Computed values

the reaction CH3C* → CH2C* + H* on Mo(111); optB88-vdW//rev-vdW-DF2 (remark: not checked against measurements); reaction energy E_rxn, non-interacting separate adsorbates: -0.29 eV